Simulation summary

formula, case, functional, remark, 0 K thermochemical threshold energy [eV]
gas-phase dissociative ionization e⁻ + ZrCl3(OtBu) → ZrCl2(OtBu)⁺ + Cl + 2 e⁻, -, PBE0-D3(BJ)//ωB97X-D3(BJ), not checked against measurements, 11.88
gas-phase ion-pair dissociation e⁻ + TaFCl4 → TaCl4⁺ + F⁻ + e⁻, -, ωB97M-V//ωB97X-D3(BJ), not checked against measurements, 9.19
gas-phase ion-pair dissociation e⁻ + AlHF2 → AlF2⁺ + H⁻ + e⁻, -, B2GP-PLYP-D3(BJ)//ωB97X-D3(BJ), not checked against measurements, 11.72
gas-phase dissociative electron attachment e⁻ + SiMe2(SiH3) → SiMe(SiH3)⁻ + CH3, -, CCSD(T)//ωB97X-D3(BJ), not checked against measurements, 1.51
the gas-phase dissociative electron attachment e⁻ + SiCl2(C2H4) → SiCl2⁻ + C2H4, -, B2GP-PLYP-D3(BJ)//ωB97X-D3(BJ), not checked against measurements, -0.23
gas-phase negative ion formation via e⁻ + TiOI → TiO⁻ + I, -, ωB97M-V//ωB97X-D3(BJ), not checked against measurements, 2.07
gas-phase DEA pathway of W(CO)2(N2) with W(CO)(N2)⁻ as the ionic fragment and CO as the neutral fragment, -, r2SCAN-D4//ωB97X-D3(BJ), not checked against measurements, 1.28
gas-phase negative ion formation via e⁻ + SiHFBrI → SiHFI⁻ + Br, -, r2SCAN-D4//ωB97X-D3(BJ), not checked against measurements, 1.74
gas-phase dissociative ionization e⁻ + Mg(OEt)2 → Mg(OEt) + OEt⁺ (rearranged) + 2 e⁻, -, r2SCAN-D4//ωB97X-D3(BJ), not checked against measurements, 10.16
gas-phase dissociative ionization e⁻ + AlMe(SMe) → Al(SMe) + CH3⁺ + 2 e⁻, -, PBE0-D3(BJ)//ωB97X-D3(BJ), not checked against measurements, 11.81
gas-phase ion-pair dissociation e⁻ + Sb(CF3)Cl2 → Sb(CF3)Cl⁺ + Cl⁻ + e⁻, -, r2SCAN-D4//ωB97X-D3(BJ), not checked against measurements, 8.55
the gas-phase ion-pair formation e⁻ + Hacnac → acnac⁺ (rearranged) + H⁻ + e⁻, "parent molecule: 4-methylamino-3-penten-2-one, acnac: the neutral radical of the 4-methylamino-3-penten-2-onato ligand", ωB97M-V//ωB97X-D3(BJ), not checked against measurements, 9.31
the gas-phase dissociative ionization e⁻ + RuCl4 → RuCl3⁺ + Cl + 2 e⁻, -, PBE0-D3(BJ)//ωB97X-D3(BJ), not checked against measurements; a ground state's spin is unsure, 11.92
gas-phase DEA pathway from ZrCl2(OH) to the fragment anion OH⁻ and its neutral counterpart ZrCl2, -, r2SCAN-D4//ωB97X-D3(BJ), not checked against measurements, 3.98
gas-phase dissociative ionization e⁻ + Ti(NHMe)(OMe)3 → Ti(NHMe)(OMe)2⁺ + OCH3 + 2 e⁻, -, PBE0-D3(BJ)//ωB97X-D3(BJ), not checked against measurements, 10.20
gas-phase ion-pair formation e⁻ + RhCp(CO)(CNMe) → RhCp(CO)⁺ + CNMe⁻ (as loosely held pieces) + e⁻, CNMe: methyl isocyanide, PBE0-D3(BJ)//ωB97X-D3(BJ), not checked against measurements, 9.55
gas-phase ion-pair dissociation e⁻ + TaI2 → TaI⁺ + I⁻ + e⁻, -, B2GP-PLYP-D3(BJ)//ωB97X-D3(BJ), not checked against measurements; a ground state's spin is unsure, 8.05
"ionizing electron–BCl3(OH2) collision in the gas phase that yields the BCl3 cation, a neutral H2O fragment and 2 free electrons", -, ωB97M-V//ωB97X-D3(BJ), not checked against measurements, 11.65
gas-phase dissociative electron attachment e⁻ + PH2(tBu) → PH(tBu)⁻ + H, -, CCSD(T)//ωB97X-D3(BJ), not checked against measurements, 2.33
the gas-phase dissociative ionization e⁻ + ZrClI → ZrI⁺ + Cl + 2 e⁻, -, CCSD(T)//ωB97X-D3(BJ), not checked against measurements, 11.80
the gas-phase dissociative electron attachment e⁻ + ZnHF → ZnH + F⁻, -, r2SCAN-D4//ωB97X-D3(BJ), not checked against measurements, 2.15
the gas-phase ion-pair formation e⁻ + PhNHMe → C6H6N⁺ (SMILES [NH]c1ccccc1) + CH3⁻ + e⁻, parent molecule: N-methylaniline, PBE0-D3(BJ)//ωB97X-D3(BJ), not checked against measurements, 11.21
gas-phase DEA pathway of HfF4(C2H4) with HfF4⁻ as the ionic fragment and C2H4 as the neutral fragment, -, r2SCAN-D4//ωB97X-D3(BJ), not checked against measurements, -0.07
gas-phase dissociative electron attachment e⁻ + MgEtCl → MgEt + Cl⁻, -, B2GP-PLYP-D3(BJ)//ωB97X-D3(BJ), not checked against measurements, 1.30
electron-impact dissociative attachment of TeOCl gas forming TeO and Cl⁻, -, CCSD(T)//ωB97X-D3(BJ), not checked against measurements, -1.01
gas-phase dissociative electron attachment e⁻ + Si(SiMe3)F2 → Si(SiMe3)F + F⁻, -, B2GP-PLYP-D3(BJ)//ωB97X-D3(BJ), not checked against measurements, 2.26
gas-phase dissociative ionization e⁻ + TaF5(PMe3) → TaF4(PMe3)⁺ + F + 2 e⁻, -, ωB97M-V//ωB97X-D3(BJ), not checked against measurements, 12.29
gas-phase dissociative ionization e⁻ + HfMe(OMe) → HfMe + OCH3⁺ (rearranged) + 2 e⁻, -, ωB97M-V//ωB97X-D3(BJ), not checked against measurements, 12.28
gas-phase negative ion formation via e⁻ + ReO3F → ReO2F⁻ + O, -, ωB97M-V//ωB97X-D3(BJ), not checked against measurements, 3.41
electron-impact cracking of WO2Br gas to WO2⁺ + Br + 2e⁻, -, r2SCAN-D4//ωB97X-D3(BJ), not checked against measurements, 13.05
gas-phase electron-impact dissociative ionization RuCl3 + e⁻ → Cl⁺ + RuCl2 + 2e⁻, -, ωB97M-V//ωB97X-D3(BJ), not checked against measurements, 15.28
electron-impact dissociative attachment of CH2(SiCl3)2 gas forming SiCl3CH2SiCl2 and Cl⁻, parent molecule: bis(trichlorosilyl)methane, r2SCAN-D4//ωB97X-D3(BJ), not checked against measurements, 1.07